DFT results

Q: What does DFT-PBEsol give for the band of the umbrella of CH3 bonded to Hf (one mode per cell) at the reacting site after the step O-H* + Hf(MeCp)2Me(OMe) → O-Hf(MeCp)2Me* + MeOH on hydroxylated α-cristobalite SiO2(101) (single silanols, 4.9 OH/nm²) (simulation cell of 1.6 nm²) (remark: not checked against measurements; the product may have lower forms)?
A: The infrared intensity (per cell, field normal to the surface) is 0.1 km/mol.

Task: estimate the DFT-r2SCAN result for an H atom (of a hydroxyl; nearest O at 0.976 and 1.99 Å; its O has Ga at 1.92 Å (which has 5 O), Ga at 1.96 Å (3 O)) at interstitial H (charge -1; as a hydroxyl; nearest metals Ga at 2.4 Å, Ga at 2.5 Å, Ga at 2.7 Å, Ga at 2.9 Å and Ga at 3.2 Å) in amorphous Ga2O3 (remark: such values missed their lab check, which had only other elements; a learned potential made the glass; metals trap two of the electrons; includes a lasting rearrangement of the glass).
Answer: quadrupole coupling C_Q of ²H 0.264 MHz and field-gradient asymmetry η 0.05

Task: estimate the optB86b-vdW on r2SCAN geometries result for Pt diffusion via vacancies in orthorhombic MoN [Pnma] (replacing molybdenum, paired with a molybdenum vacancy, with b < c < a) (remark: not checked against measurements; the perfect host can distort, which makes this less sure; a structure wasn't relaxed in its final electronic state; activation energies built on it missed their lab check).
Answer: migration barrier (along [010]) 2.95 eV, upper bound on the migration barrier (within the (100) plane) 3.11 eV and upper bound on the migration barrier (in all three dimensions) 3.19 eV

Task: estimate the LAK on r2SCAN geometries result for a Zn atom (bonded to 4 O; 2.56 Å from the defect) at interstitial H (charge -1; as a hydroxyl; nearest metals Zn at 2.3 Å, Zn at 2.4 Å, Zn at 2.6 Å, Ga at 2.6 Å and Zn at 2.6 Å) in amorphous Ga-Zn oxide (Ga:Zn = 1:5) (remark: such values missed their lab check; a learned potential made the glass; metals trap two of the electrons, and in HSE06 such forms are almost never as stable as charge +1; includes a lasting rearrangement of the glass).
Answer: quadrupole coupling C_Q of ⁶⁷Zn 21.6 MHz

Task: estimate the DFT-PBEsol result for the band of the bend of CH bonded to two C (mixed with the C-C stretch of CH bonded to two C; the highest in wavenumber of 9 such; one mode per cell) at the reacting site after the step Si-H* + SiPh(OMe)3 → Si-SiPh(OMe)2* + MeOH on 2×1-reconstructed (100) face of silicon with one hydrogen atom chemisorbed on every dimer atom (simulation cell of 1.2 nm²) (remark: not checked against measurements; the product may have lower forms).
Answer: infrared intensity (per cell, field normal to the surface) 0.2 km/mol

Task: estimate the r2SCAN+rVV10 result for Pca2₁ HfO2 with 6.25% Lu on cation sites, compensated by vacancies on 1.56% of O sites ((001) film, +2% biaxial strain, Hf30Lu2O63 SQS cell, single domain, axis 1 = long axis, axis 3 ∥ P (fluorite reference)).
Answer: clamped-ion piezoelectric constant e33 0.54 C/m², internal-strain part of the piezoelectric constant e33 -2.43 C/m² and clamped-ion elastic constant C33 425 GPa

Q: What does DFT-r2SCAN give for a Rh dopant on a Si site in cubic NiSi2 [Fm-3m] (remark: not checked against measurements; may not be converged with the cell's size)?
A: The solution energy (against bulk Rh and bulk Si) is -1.34 eV.

Task: estimate the LAK on r2SCAN geometries result for an O atom (bonded to 4 In at 2.09 to 2.31 Å) in amorphous In-Ga-Zn-O (In:Ga:Zn = 3:1:1) (sample 7, generated by quenching, no defect introduced) (remark: such values missed their lab check; a learned potential made the glass).
Answer: quadrupole coupling C_Q of ¹⁷O -1.62 MHz

Task: estimate the DFT-r2SCAN result for a missing carbon atom at the silicon-terminated core of the 30° Shockley partial in cubic SiC [F-43m] (Burgers vector 1/6⟨112⟩, line along ⟨110⟩, glide plane (111), core structure: glide set, with its core atoms paired along the line, one defect per 12.3 Å of line) (remark: this method missed its lab check in Si).
Answer: binding energy to the dislocation (positive if they attract, Fermi level at mid-gap, charge +1 at the core and +2 in the bulk) 1.23 eV, binding energy to the dislocation (positive if they attract, charge +2) 1.00 eV, binding energy to the dislocation (positive if they attract, charge +1) 1.68 eV and binding energy to the dislocation (positive if they attract, charge 0) 2.32 eV

Q: What does PBE0-D3(BJ)/SMD//B3LYP-D4 give for the aqueous oxidation of the Ge-Ge bond of GeH(OH)2-GeH3 (a cluster model of germanium) by ClO⁻ (3 further explicit waters, etchant at 1 mol/L, multistep oxidation) (remark: this method missed its lab check)?
A: The Gibbs energy of the reactant complex relative to the separated reactants (25 °C) is 19.1 kJ/mol, the Gibbs energy of the intermediate relative to the separated reactants (adduct, 25 °C) is 39.3 kJ/mol, the Gibbs energy of the second transition state relative to the separated reactants (Ge-O forms, Ge-Ge breaks and O-Cl breaks, 25 °C) is 72.7 kJ/mol and the Gibbs energy of the product complex relative to the separated reactants (25 °C) is -331.2 kJ/mol.

Q: What does HSE06 ΔSCF give for an O atom (bonded to 1 H at 1.01 Å, 1 Zn at 1.99 Å and 2 Hf at 2.13 to 2.66 Å; bonded to the added H; 0.4 Å into the amorphous HfO2 from the interface) at a Zn vacancy with added H (charge -1; 1.4 Å into the amorphous InGaZn4O7 from the interface) in a stack of amorphous HfO2 on amorphous InGaZn4O7 (remark: atoms' shifts narrowly missed their lab check; one small model of the interface; includes a wider rearrangement of the stack; the passivant doesn't stay bonded at the defect)?
A: The core-level O 1s binding-energy shift (relative to the mean line inside the amorphous HfO2 without the defect) is 1.21 eV.

Task: estimate the rev-vdW-DF2 result for O* on Si-terminated CoSi2(111) with N preadsorbed at a coverage of 9.9 nm⁻² (A = 1.12 nm²) (remark: the surface itself rearranges; an adsorbed state may be short-lived; may include a further rebuilding of the surface).
Answer: net Bader charge on the adsorbate -1.57 e, work function change on adsorption 0.08 eV and highest harmonic wavenumber of the adsorbate 684 cm-1

Q: What does RPBE ΔSCF on r2SCAN+rVV10 geometries give for a surface Pt atom (bonded to 9 Pt, and to W of the adsorbate; 0.1 Å above the adsorbate-free surface's top heavy atom; one of 3 alike) beside the adsorbed product of the step WCl5 → WCl4* + Cl* on adsorbate-free Pt(111) (adsorbed at an areal density of 0.94/nm²) (remark: its lab check passed, but had no case like this; the program warned about the relaxation's electronic state; the product may have lower forms)?
A: The core-level Pt 4f7/2 binding energy (from the Fermi level, calibrated to one measured line) is 71.28 eV and the core-level Pt 4f7/2 binding-energy shift (relative to the substrate's own line) is 0.21 eV.

Task: estimate the ωB97M-V/SMD//B3LYP-D4 result for the second intermediate in the aqueous cleavage of the Ge-N bond of GeF3-NHGe(OH)3 (a cluster model of the oxidised surface of a nitride of Ge) by acid hydrolysis with H3O⁺ (3 further explicit waters, etchant at 1 mol/L, associative path; at this point: adduct).
Answer: Ge-N Wiberg bond order (bond to the leaving group) 0.59, intrinsic atomic orbital charge on the central Ge 1.89 e, intrinsic atomic orbital charge on the leaving N -0.89 e and Ge-O Wiberg bond order (new bond) 0.63

Task: estimate the LAK on r2SCAN geometries result for an O atom (bonded to 3 In and 1 Zn; 3.48 Å from the defect) at an O vacancy holding one H (charge +1; as H on metal; the missing O was bonded to 3 In; nearest metals In at 2.0 Å, In at 2.3 Å, In at 3.4 Å, In at 3.6 Å and In at 3.8 Å) in non-crystalline In-Zn oxide of metal composition In:Zn = 2:1 (remark: such values missed their lab check; a learned potential made the glass).
Answer: quadrupole coupling C_Q of ¹⁷O 2.04 MHz

Q: What does DFT-HSE06 give for interstitial B in B1 PbSe (atoms exchanged with reservoirs of the pure elements) (remark: a lower state may be missing; not checked against measurements)?
A: The formation energy with Fermi level in mid gap is 2.42 eV, the most stable charge with Fermi level in mid gap is 3 e, the formation energy with Fermi level at valence band top (charge +3) is 1.34 eV and the formation energy with Fermi level at valence band top (charge +1) is 2.65 eV.

Task: estimate the harmonic transition-state theory on rev-vdW-DF2 result for the surface reaction CH3I* → CH3* + I* on aluminum-terminated D023-ZrAl3(110) (remark: this method missed its lab check on barriers).
Answer: log10 of the forward rate constant in s⁻¹ (200 °C) 7.7, log10 of the forward rate constant in s⁻¹ (300 °C) 8.5, log10 of the forward rate constant in s⁻¹ (400 °C) 9.1, log10 of the backward rate constant in s⁻¹ (300 °C, per site at unit coverages) -7.8 and log10 of the reaction probability per collision from the gas (300 °C) -2.3

Q: What does r2SCAN with semicore states give for an O atom (bonded to 2 Ga and 1 Zn at 1.84 to 1.89 Å) in amorphous Ga-Zn oxide (Ga:Zn = 2:1) (defect-free, quenched sample 8) (remark: such values missed their lab check; a learned potential made the glass)?
A: The quadrupole coupling C_Q of ¹⁷O is 4.68 MHz.

Q: What does DFT-PBEsol give for the band of the rock of NH2 bonded to Si (6 modes per cell) at the reacting site before the step N-H* + HfBr4 → N-HfBr3* + HBr on β-Si3N4(0001) surface terminated with 6.0 NH2 and 6.0 NH per nm² (simulation cell of 1.5 nm²) (remark: such values missed their lab check in r2SCAN+rVV10)?
A: The harmonic wavenumber (intensity-weighted mean) is 881 cm-1.

Task: estimate the HSE06 on r2SCAN+rVV10 geometries result for Sr- and W-codoped o-Hf0.5Zr0.5O2 (Pca2₁), Sr at 3.12% and W at 3.12% of the cation sublattice (cell relaxed to zero stress, single Hf15Zr15SrWO64 SQS, lowest-energy polarization inversion path found with no imposed uniformity, 32 f.u.).
Answer: computed band gap (at the transition state) 4.35 eV

Q: What does DFT-r2SCAN give for substitutional sodium on an iridium site in a-Ir45Ta55 (mean across local environments, one per site) (remark: not checked against measurements; a learned potential made the glass; only 2 sites gave a value; sites were chosen for an easy hop of the host's atom)?
A: The binding energy to a neighbouring Ir vacancy (positive if they attract) is 0.04 eV.

Task: estimate the harmonic transition-state theory on rev-vdW-DF2 result for the reaction Ru(C6H6)(chd)* → Ru(cyclo[CCHCHCHCHCH])(chd)* + H* on Ru(10-15) precovered with 11.8 H per nm² (1.69 nm² cell, chd: 1,3-cyclohexadiene) (remark: this method missed its lab check on clean surfaces' barriers; an adsorbate's ring lies on the surface, and has nearly left its metal; may be too fast, as any rise to the separated fragments isn't counted).
Answer: log10 of the forward rate constant in s⁻¹ (200 °C) 6.3, log10 of the forward rate constant in s⁻¹ (300 °C) 7.5 and log10 of the forward rate constant in s⁻¹ (400 °C) 8.4

Task: estimate the harmonic transition-state theory on optB88-vdW//rev-vdW-DF2 result for dissociation of adsorbed Mo((CH3)3CN)2(N(CH3)2)2 into Mo((CH3)3CN)(N(CH3)2)2 and (CH3)3CN, both adsorbed, on molybdenum (321) precovered by 5.4 Si atoms per square nanometre (A = 1.67 nm²) (remark: the same calculation in rev-vdW-DF2 missed its lab check on clean surfaces' barriers; may be too fast, as any rise to the separated fragments isn't counted).
Answer: log10 of the forward rate constant in s⁻¹ (200 °C) 5.3, log10 of the forward rate constant in s⁻¹ (300 °C) 6.8, log10 of the forward rate constant in s⁻¹ (400 °C) 7.8 and log10 of the reaction probability per collision from the gas (300 °C) 0.0

Task: estimate the RPBE-D3(0) on r2SCAN+rVV10 geometries result for one CO molecule on free-standing graphene with a six-atom hole (one ring) (remark: r2SCAN+rVV10 missed its lab check on the few such cases measured; the molecule can also react with the sheet).
Answer: adsorption energy (in its physisorption well, negative if bound) -0.128 eV

Task: estimate the DFT-HSE06 result for V_As near the interface of coherently strained In0.5Ga0.5P on GaAs(001) (2.1 Å into the GaAs from interface 1, site bonded to 4 Ga) (remark: one site in one model; one charge is only metastable; this method missed its lab check).
Answer: mass-weighted displacement ΔQ between the charge states (+3/+1) 14.2 amu^½ Å

Q: What does LAK on r2SCAN geometries give for diamond (Fd-3m) with As_C defects at a concentration of 2.8×10²¹ cm⁻³ (site fraction 1.56%) (periodic dopants in the neutral charge state, lattice vectors of the r2SCAN-relaxed undoped host, spin-orbit effects omitted) (remark: not checked against measurements)?
A: The shift of the valence band edge on doping (aligned at the host's cores) is 0.003 eV, the spectral weight kept by the valence band edge is 97 %, the share of the valence band edge on As is 2.4 %, the shift of the conduction band edge on doping (aligned at the host's cores) is -0.220 eV, the spectral weight kept by the conduction band edge is 97 % and the share of the conduction band edge on As is 8.4 %.

Q: What does PW6B95-D3(BJ)//ωB97X-D3(BJ) give for the vapor-phase ligand metathesis of RhH(CO)4 with In(CH3)3 giving Rh(CH3)(CO)4 and InH(CH3)2 (remark: not checked against measurements; a far lower saddle may exist)?
A: The activation enthalpy at 298 K (from separated reactants, singlet path) is 154.6 kJ/mol.

Task: estimate the r2SCAN on r2SCAN+rVV10 geometries result for a free-standing (111) film of 5 cation layers cut from monoclinic (P21/c) Hf0.5Zr0.5O2 (Hf and Zr in alternate planes, with 4 × (O replaced by 2 F) on each face per 49 Å² cell) (remark: not checked against measurements).
Answer: magnitude of the difference between its faces' vacuum levels 0.01 eV

Task: estimate the PBEsol ΔSCF on r2SCAN+rVV10 geometries result for a Sn atom (bonded to 4 N, and to 2 O of the surface) of intact adsorbed Sn(NMe2)4 on bare m-HfO2(-111) surface (adsorbed at an areal density of 0.76/nm²) (remark: its lab check passed, but had no case like this; its calibration, in a metal, may not carry over).
Answer: core-level Sn 3d5/2 binding energy (from the vacuum level of the adsorbate-free surface, calibrated to one measured line) 490.89 eV

Q: What does HSE06 on r2SCAN geometries give for an O atom (bonded to 2 In and 1 Ga; 3.71 Å from the defect) at interstitial H (charge +1; as a hydroxyl; nearest metals Ga at 2.3 Å, Ga at 2.6 Å, In at 2.7 Å, Zn at 3.0 Å and Ga at 3.2 Å) in amorphous In-Ga-Zn-O (In:Ga:Zn = 1:4:1) (remark: such values missed their lab check; a learned potential made the glass)?
A: The quadrupole coupling C_Q of ¹⁷O is 5.01 MHz.

Task: estimate the HISS result for near-interface N_O plus H in an a-HfO2/a-In2O3 stack (at a depth of 5.5 Å in amorphous In2O3 from interface 1) (remark: one site in one model; one charge is only metastable; the glass itself may hold the carrier; the passivant doesn't stay bonded at the defect; includes a wider rearrangement of the stack; an unsure charge correction; its depth differs with its charge; the same calculation in HSE06 missed its lab check).
Answer: transition level above valence band of amorphous In2O3 (+6/0) 3.09 eV

Q: What does DFT-HSE06 give for a complex of a Ge dopant on an Al site and a Si dopant on an Al site in α-Al2O3 (charge -1, spin 1/2, about C3 symmetry, nucleus: O with 3 Al at 1.80 to 1.87 Å and 1 Ge at 2.04 Å, 2.04 Å from the atom with the most spin, mean of 3 alike) (remark: this charge is never the stable one)?
A: The principal ¹⁷O hyperfine value (smallest in size) is -0.01 MHz, the principal ¹⁷O hyperfine value (middle in size) is 10.2 MHz, the principal ¹⁷O hyperfine value (largest in size) is 12.3 MHz and the core-polarization part of the isotropic ¹⁷O hyperfine coupling is 1.66 MHz.